GFN1-xTB (tight binding) gives indium aluminum phosphide (InAl4P5) (#160) a shear modulus (Hill average) of 33.09 GPa, a Young's modulus (Hill average) of 85.62 GPa, an elastic constant C11 of 117.4 GPa, an elastic constant C12 of 47.08 GPa, an elastic constant C13 of 40.38 GPa and an elastic constant C33 of 132.8 GPa. PBE predicts that wurtzite InSb (remark: doubtful) has a shear modulus (Hill average) of 18.39 GPa, a Young's modulus (Hill average) of 47.36 GPa, an elastic constant C11 of 63.18 GPa, an elastic constant C12 of 29.17 GPa, an elastic constant C13 of 18.37 GPa and an elastic constant C33 of 76.89 GPa. Measurements on InSb (zincblende, F-43m) find a shear modulus of 24.2 GPa (isotropic polycrystal average) and a Young's modulus of 61.9 GPa (isotropic polycrystal average). PBE gives CuAu-ordered InGaSb2 (remark: doubtful) a shear modulus (Hill average) of 21.48 GPa, a Young's modulus (Hill average) of 54.69 GPa, a Poisson's ratio (Hill average) of 0.273, a Vickers hardness (empirical estimate) of 3.243 GPa, a longitudinal speed of sound in a polycrystal of 3.586 km/s and a transverse speed of sound in a polycrystal of 2.003 km/s. PBE gives CuAu-ordered InGaP2 (#115) a shear modulus (Hill average) of 39.15 GPa, a Young's modulus (Hill average) of 98.24 GPa, an elastic constant C11 of 125.5 GPa, an elastic constant C12 of 24.35 GPa and an elastic constant C13 of 49.04 GPa. PET-OMat-S (machine-learned potential) gives molybdenum manganese boride (MoMnB8) (#10) a shear modulus (Hill average) of 217.6 GPa and a Young's modulus (Hill average) of 498.5 GPa. SevenNet-0 (machine-learned potential) gives rubidium gold copper oxide (Rb2AuCuO4) (#38) a shear modulus (Hill average) of 12.15 GPa, a Young's modulus (Hill average) of 32.04 GPa, a Poisson's ratio (Hill average) of 0.319, a longitudinal speed of sound in a polycrystal of 3.087 km/s, a transverse speed of sound in a polycrystal of 1.591 km/s and an elastic Debye temperature of 190.9 K. GFN1-xTB (tight binding) gives Al3P2As (#156) a shear modulus (Hill average) of 34.53 GPa, a Young's modulus (Hill average) of 88.83 GPa, an elastic constant C11 of 123.6 GPa, an elastic constant C12 of 46.44 GPa, an elastic constant C13 of 38.01 GPa and an elastic constant C33 of 131.4 GPa. MACE-MPA-0 (machine-learned potential) predicts that zinc-blende SiGe (F-43m) has a shear modulus (Hill average) of 42.90 GPa, a Young's modulus (Hill average) of 108.1 GPa, an elastic constant C11 of 115.4 GPa, an elastic constant C12 of 55.10 GPa, an elastic constant C44 of 54.33 GPa and a Poisson's ratio (Hill average) of 0.260. PET-OMat-S (machine-learned potential) predicts that intermetallic NbW6 (#69) has a shear modulus (Hill average) of 121.2 GPa, a Young's modulus (Hill average) of 317.0 GPa, a Poisson's ratio (Hill average) of 0.308, a longitudinal speed of sound in a polycrystal of 5.027 km/s, a transverse speed of sound in a polycrystal of 2.649 km/s and an elastic Debye temperature of 346.9 K. SevenNet-l3i5 (machine-learned potential) gives Hf3Zr2C4N (R3m) a shear modulus (Hill average) of 147.8 GPa, a Young's modulus (Hill average) of 365.7 GPa, an elastic constant C11 of 427.7 GPa, an elastic constant C12 of 134.4 GPa, an elastic constant C13 of 138.6 GPa and an elastic constant C33 of 411.7 GPa. PET-MAD-S 1.6 (machine-learned potential) gives GaBAsSb (#25) a shear modulus (Hill average) of 54.31 GPa and a Young's modulus (Hill average) of 132.3 GPa. PET-OMat-S (machine-learned potential) gives SrCdPCl (#25) (using the CaCdPCl cell parameters) a shear modulus (Hill average) of 19.35 GPa, a Young's modulus (Hill average) of 51.83 GPa, a Poisson's ratio (Hill average) of 0.339, a longitudinal speed of sound in a polycrystal of 4.180 km/s, a transverse speed of sound in a polycrystal of 2.062 km/s and an elastic Debye temperature of 237.9 K.